- α-cristobalite SiO2(101) with 4.9 single silanols per nm², Al atom (in C12H31AlN3; bonded to 3 N, and to O of the surface) of reacted Al(NEt2)3 (turned into C12H31AlN3 (with H from the slab, on O)), coverage 0.61 per nm²: PBEsol ΔSCF on r2SCAN+rVV10 geometries (remark: not checked against measurements; other products may be lower) core-level Al 2p3/2 binding-energy shift (relative to Al bonded to 3 N in gaseous Al(NEt2)3) 0.57 eV
- amorphous Al2O3 with 7.2 OH groups/nm², surface Al atom (bonded to 5 O, and to O of the adsorbate; 1.8 Å below the adsorbate-free surface's top heavy atom) beside intact adsorbed Hf(OMe)4, coverage 0.90 per nm²: HSE06 ΔSCF on r2SCAN+rVV10 geometries (remark: its lab check passed, but had no case like this; one small patch, and a learned potential made the glass; the surface is metastable, as it has a lower form; partly dissociated, with a bond stretched by over 18%; a bond of the surface opens) Al 2p3/2 binding energy shift relative to the substrate peak 0.56 eV